DFT results

1. Al at the Σ5 (310)[001] symmetric tilt grain boundary in bcc Mo, substituting on the most open Mo site, one solute atom per 0.78 nm²: r²SCAN (remark: this method missed its lab check) E_seg vs. substitutional solute in bulk Mo (E_seg < 0: segregation favored) 0.04 eV